DFT results

Formula & Symmetry & System & Method & Remark & Result \\
\hline
MnCo5Ga6 & Immm & - & DFT (PBEsol) & - & N(E) within ~0.4 eV of EF 0.637 states/eV per atom; spin polarisation in the vicinity of the Fermi level -28.64 %; Voigt–Reuss–Hill shear modulus 63.99 GPa; E_VRH 169.3 GPa; largest local magnetic moment (spin contribution) 1.572 Bohr magnetons; polycrystalline Poisson's ratio ν (Hill average) 0.323 \\
Nb8V2Mo & C2/m & - & HSE06 hybrid DFT & - & N(E) within ~0.4 eV of EF 1.034 states/eV per atom \\
NbW3S3Se5 & P3m1 & neutral S vacancy (V(S)) (site 1 of 3), 36 atoms/cell & rVV10 & - & N(E) within ~0.4 eV of EF 0.333 states/eV per atom \\
Mn3Co2Pt3Ni4 & P4mm & Ag replacing Ni (Ag(Ni)) (next to 4 Mn, 4 Ni and 4 Pt), 12.5% Ag doping & r2SCAN meta-GGA & - & N(E) within ~0.4 eV of EF 0.612 states/eV per atom; spin polarisation in the vicinity of the Fermi level -39.45 %; net spin magnetic moment per cell 36.58 Bohr magnetons; largest local magnetic moment (spin contribution) 3.967 Bohr magnetons \\
Sr6PtBi2 & P-62m & - & rMS-RPBEl & - & N(E) within ~0.4 eV of EF 0.602 states/eV per atom \\
HfIrRh2 & P4/mmm & Co replacing Rh (Co(Rh)), site fraction 1/16 & r2SCAN+rVV10 & - & N(E) within ~0.4 eV of EF 0.789 states/eV per atom; spin polarisation in the vicinity of the Fermi level -1.95 % \\
Ti5O9 & P-1 & As substituting for O (site 8 of 9), 1 in 18 & vdW-DF2 & - & N(E) within ~0.4 eV of EF 0.516 states/eV per atom; spin polarisation in the vicinity of the Fermi level 6.88 %; net spin magnetic moment per cell 0.869 Bohr magnetons; largest local magnetic moment (spin contribution) 0.295 Bohr magnetons \\
HfTa2MoC3 & Cm & - & HSE12s & - & N(E) within ~0.4 eV of EF 0.177 states/eV per atom \\
Y4As3Te & P63/mmc & neutral As vacancy (V(As)) (site 2 of 2), 48 atoms/cell & DFT (PBEsol) & - & N(E) within ~0.4 eV of EF 0.293 states/eV per atom \\
ZrCrAlC & P-6m2 & neutral Al vacancy (V(Al)) (18-fold site), 32 atoms/cell & optB88-vdW & - & N(E) within ~0.4 eV of EF 0.678 states/eV per atom; spin polarisation in the vicinity of the Fermi level 13.39 %; net spin magnetic moment per cell 12.47 Bohr magnetons; largest local magnetic moment (spin contribution) 1.799 Bohr magnetons \\
MoFe4Pt & F-43m & - & r2SCAN+rVV10 & doubtful & N(E) within ~0.4 eV of EF 0.666 states/eV per atom; spin polarisation in the vicinity of the Fermi level -24.97 %; largest local magnetic moment (spin contribution) 2.578 Bohr magnetons \\
La6Ir2CoAu & R3 & - & HSE06 hybrid DFT & - & N(E) within ~0.4 eV of EF 0.637 states/eV per atom \\
Sc2Pt8As & P4/mmm & neutral Sc vacancy (V(Sc)), 33 atoms/cell & r2SCAN meta-GGA & - & N(E) within ~0.4 eV of EF 0.549 states/eV per atom \\
MgCu2O4 & Imma & neutral O vacancy (V(O)) (next to 3 Cu and 1 Mg), 28 atoms/cell & r2SCAN meta-GGA & doubtful & N(E) within ~0.4 eV of EF 0.382 states/eV per atom; spin polarisation in the vicinity of the Fermi level -69.22 %; net spin magnetic moment per cell 2.027 Bohr magnetons; largest local magnetic moment (spin contribution) 0.785 Bohr magnetons \\
Ra2YMoO6 & Fm-3m & neutral O vacancy (V(O)), 30 atoms/cell & r2SCAN meta-GGA & - & N(E) within ~0.4 eV of EF 0.524 states/eV per atom \\
BaNi3Zn2 & P6/mmm & Ga substituting for Zn, 8.33% Ga & DFT-LDA & - & N(E) within ~0.4 eV of EF 0.505 states/eV per atom \\